Simulation summary

## AuCuPd₆ in P4/mmm
EAM (force field) results
volume: 14.7 Å³/atom

## Al8As3Sb5 in R3m, R3m order with 38% unlike pairs
DFT (PBEsol) results
volume: 26.9 Å³/atom

## Cr2Pt2AgAu3 in Fmmm
HSE06 hybrid DFT results
volume: 16.3 Å³/atom

## O in P4₂/mnm, at 4 GPa
r²SCAN+D3(BJ) results
volume: 12.8 Å³/atom

## Au₃BiTe₄ in C2/m
r2SCAN meta-GGA results
volume: 27.7 Å³/atom

## Al2Zr2TeSe in P4mm
DFT-LDA results
volume: 20.8 Å³/atom

## C₁₀H₈BrNO₂S in P1̄
rVV10 results
volume: 11.5 Å³/atom

## La2Ir4GaPb3 in P-4m2
DFT (PBEsol) results
volume: 21.8 Å³/atom

## GeSbScSe₄ in R3m, +1.6% biaxial strain in the (0001) plane
DFT-LDA results
volume: 23.7 Å³/atom

## TiNbRu4Co2 in Pmm2
r2SCAN meta-GGA results
volume: 13.4 Å³/atom

## AlCr₃Y₂ in R3̄m
DFT (PBEsol) results
volume: 16.9 Å³/atom

## F₆MoNb in P4/mmm
DFT (PBEsol) results
remark: doubtful: the cell isn't fully relaxed
volume: 16.5 Å³/atom

## Be2PN3 in Cmc21
DFT (PBEsol) results
volume: 7.9 Å³/atom

## HfO₄W in P4/nmm, +1% biaxial strain in the (001) plane
PET-OMat-S (machine-learned potential) results
volume: 11.0 Å³/atom

## Nb15In in Pm-3m
PET-OMat-S (machine-learned potential) results
volume: 18.5 Å³/atom

## MoNbSi in Pnma
r2SCAN meta-GGA results
volume: 15.5 Å³/atom

## MgSe₄TeZn₄ in Imm2, -1.2% biaxial strain in the (001) plane
r2SCAN meta-GGA results
volume: 24.3 Å³/atom

## Ti2Nb3MoC4 in P3m1
PET-OMat-S (machine-learned potential) results
volume: 13.0 Å³/atom

## Al₄Co₂RhRu in I4/mmm
HSE12s results
volume: 12.0 Å³/atom

## AlCu₅NiRu in Pmm2
DFT (PBEsol) results
volume: 11.8 Å³/atom

## Se₄Sn₃ in C2/m, -2% biaxial strain in the (001) plane
DFT (PBEsol) results
volume: 26.8 Å³/atom

## Y2Sb in P4/nmm
DFT (PBEsol) results
volume: 27.2 Å³/atom

## Ta5Ga6 in Cmmm, at 20 GPa
r2SCAN meta-GGA results
volume: 14.7 Å³/atom

## MgHg3Se3Te in Amm2
r²SCAN-L results
volume: 30.7 Å³/atom